Computed values

When MgZn5S6 (P3m1) is calculated with DFT (PBEsol), the formation energy per atom is -0.92 eV/atom.